Simulation summary

At the HSE06 hybrid DFT level, a complex of a Zr dopant on a Hf site and a F dopant on an O site in ferroelectric orthorhombic hafnia shows a transition level above valence band (+1/0) of 5.32 eV and a transition level below conduction band (+1/0) of 0.77 eV.

At the r2SCAN+rVV10 with HSE06 band edges level, Se on Zn's site in Zn3Te2Se in Cc (site 4a at 0.03 0.42 0.02, in the growth that favours it most) (remark: further charges may be stable) shows a formation energy with Fermi level in mid gap of 2.40 eV.

According to HSE06 hybrid DFT, a missing Ag atom in SnAg<sub>2</sub>TeSe<sub>2</sub> in Cmc2<sub>1</sub> has a transition level above valence band (0/-1) of 0.07 eV and a transition level below conduction band (0/-1) of 0.68 eV.

At the r2SCAN with HSE06 band edges level, a Cr dopant on a Zn site in Mo<sub>2</sub>Zn<sub>3</sub>O<sub>9</sub> in P2<sub>1</sub>/m (2a (0, 0, 0)) (remark: further charges may be stable) shows a zero phonon line (hole capture at charge 0) of 3.44 eV, a relaxation energy (hole capture at charge 0) of 0.58 eV, a mean phonon energy (hole capture at charge 0) of 71 meV, a lower bound on the Huang Rhys factor (hole capture at charge 0) of 8.2, a classical barrier to nonradiative capture (hole capture at charge 0) of 3.50 eV and an emission peak if radiative (hole capture at charge 0) of 2.86 eV.